Computed values

Formula; Symmetry; System; Method; Largest spin moment on one atom [μB]; experiment
Cr2O3; R-3c; -1% biaxial strain in the (10-10) plane; WC; 2.626; unstrained Cr2O3 (corundum, R-3c): ordered moment 2.76 μB (for Cr)